## InAlO<sub>3</sub> (R32), nitrogen incorporated on the oxygen sublattice (N<sub>O</sub>) (next to 2 Al and 2 In), 1/24 substitution
DFT (r2SCAN) results
M<sub>tot</sub> per cell: 0.999 μ_B
max. atomic spin moment m<sub>s</sub>: 0.538 μ_B